Simulation summary

The (112) face of Zr<sub>3</sub>Zn (I4/mmm) was studied in DFT (PBEsol), where its specific surface energy equals 1.75 J/m^2. The (10-11) face of La<sub>3</sub>Mn<sub>2</sub>Sb<sub>3</sub>O<sub>14</sub> (R-3m) was studied in r2SCAN+U (remark: may be polar), where its specific surface energy equals 1.14 J/m^2. Within r2SCAN+rVV10, the (11-20) face of alpha-zirconium is found to have a specific surface energy of 1.96 J/m^2. As measured, Zr (α (hcp), P63/mmc) has a mean surface energy of 1.9 J/m². Within r2SCAN+rVV10, the (13-1) face of LiGe<sub>2</sub>As<sub>3</sub> (Cc) (remark: may be polar) is found to have a specific surface energy of 0.72 J/m^2.